Computed values

(110) LaO4Ta surface (#36), 3.8 Å thick film
functional: GAM
remark: doubtful: it includes the strain energy of another functional's geometry
γ_surf: 0.6 J/m^2

(10-10) BaInRh2 surface (#194), 4.0 Å thick film
functional: r²SCAN+D3(BJ)-ATM
γ_surf: 1.3 J/m^2

(11-20) AuCsF6 surface (#166), 4.0 Å thick film
functional: GGA-PBEsol
γ_surf: 0.1 J/m^2

(110) Ag3Cu2 surface (#99), 6.1 Å thick film
functional: EAM (force field)
γ_surf: 1.0 J/m^2

(11-20) AlCTi2 surface (#160), 6.1 Å thick film
functional: r²SCAN+D3(BJ)-ATM
γ_surf: 2.7 J/m^2

SrPtGa3 (I4mm), (100) surface, 13.1 Å film
functional: PET-OMat-S (machine-learned potential)
γ_surf: 0.7 J/m^2

(010) Cd3Te5Zn2 surface (#8), 6.7 Å thick film
functional: r²SCAN+rVV10
remark: doubtful: it includes the strain energy of another functional's geometry
γ_surf: 0.4 J/m^2

(010) Ag5Cu surface (#8), 4.2 Å thick film
functional: GGA-PBEsol
γ_surf: 1.2 J/m^2

MnIr2Ni6 (P-1), (001) surface, 10.8 Å film
functional: r²SCAN+rVV10
remark: not the ground state; doubtful: it includes the strain energy of another functional's geometry
γ_surf: 2.8 J/m^2

(110) AuMg2Rh surface (#123), 11.4 Å thick film
functional: WC
remark: doubtful: it includes the strain energy of another functional's geometry
γ_surf: 1.5 J/m^2

(100) BiCa2OSbSr2 surface (#107), 11.9 Å thick film
functional: HISS+SOC
remark: doubtful: it includes the strain energy of another functional's geometry
γ_surf: 0.9 J/m^2

(10-11) N4Sc3Zr2 surface (#166), 11.0 Å thick film
functional: HSE
remark: doubtful: it includes the strain energy of another functional's geometry
γ_surf: 2.7 J/m^2

(100) AlCoLa surface (#57), 5.6 Å thick film
functional: r²SCAN+rVV10
γ_surf: 0.8 J/m^2

Rh3Cu (P-6m2), (11-20) surface, 8.0 Å film
functional: PET-MAD-S 1.6 (machine-learned potential)
γ_surf: 2.4 J/m^2

monoclinic HfO2 (P21/c), (100) surface, 10.0 Å film
functional: r²SCAN+SOC
remark: doubtful: it includes the strain energy of another functional's geometry
γ_surf: 1.9 J/m^2

CaRuCoAs2 (I-4m2), (100) surface, 5.9 Å film
functional: GGA-PBEsol
remark: doubtful: the cell's symmetry or starting geometry may have kept it from a lower structure
γ_surf: 1.5 J/m^2